At the PBEsol level, InGa3B4As6Sb2 [P1] shows an In₂B₂As₃Sb–Ga₂B₂As₃Sb mixing energy (Cm endmembers as reference) of 2.633 meV atom⁻¹.